DFT results

Compound; Symmetry; System; Functional; Remark; Result
TaC (tantalum carbide); Fm-3m; argon diffusing interstitially, resting state: Ar_C + kicked-out C; RPBE on rescaled r²SCAN geometries; "not checked against measurements; the small cell strains the interstitial, raising its energy; the small cell strains the saddle, raising its energy; a lower path may have been missed"; "migration barrier for 3D diffusion without ZPE correction 3.33 eV; 3D diffusion barrier with r2SCAN zero-point correction 3.33 eV"
amorphous In-Ga oxide (In:Ga = 1:5); -; "Ga atom (neighbours O at 1.85, 1.85 and 1.85 Å; H at 1.59 Å; nearest metal Ga at 2.96 Å; 1.59 Å from the defect) at interstitial H (charge -1; as H on metal; nearest metals Ga at 1.6 Å, In at 2.3 Å, Ga at 3.0 Å, In at 3.1 Å and Ga at 3.2 Å)"; HSE06 ΔSCF on r²SCAN geometries; "not checked against measurements; a learned potential made the glass; usually not the lowest form at this charge; without the cell's charged background, about 0.2 eV higher per unit of positive charge"; Ga 2p core-level binding energy shift relative to the Ga average in the defect-free film -0.27 eV
β-Ga2O3 (C2/m) containing Ti_Ga defects at 6.3×10²⁰ cm⁻³ (1.67% of all Ga sites); -; neutral dopants periodically arranged on sites with 6-fold oxygen coordination, undoped lattice constants from r2SCAN, SOC omitted; LAK on r²SCAN geometries; "not checked against measurements; dopant states pin the Fermi level, so the carrier count is an estimate"; "mean position of the second-lowest majority-spin-channel Ti-d state in the conduction band with respect to the valence-band top 4.72 eV; onset of the second-lowest majority-spin Ti d-derived conduction-band level above the VBM 4.57 eV; second-lowest majority-spin Ti d CB-level top, E − E_VBM 4.92 eV; titanium (Ti) d level filling, second-lowest majority-spin level in the conduction band 0.0 %; share on Ti of the second-lowest majority-spin Ti d level in the conduction band 76 %"
an extra Ag atom in amorphous SiO2 with one OH group to six Si; -; charge 0, mean over cells' lowest sites; r2SCAN; "not checked against measurements; the glass is a bond-switching model; the glass settled further in some cells"; "solution energy referenced to bulk Ag 2.58 eV; solution energy with a gas-phase Ag atom as reference -0.29 eV"